First-principles data

formula & symmetry & method & crystallographic density Dx [g/cm^3] & E_hull (compound itself excluded from the hull) [meV per atom] & cohesion energy [eV/atom] \\
\hline
CsCr2NS2 & Pmm2, #25 & r²SCAN & 4.50 & 90 & 4.06 \\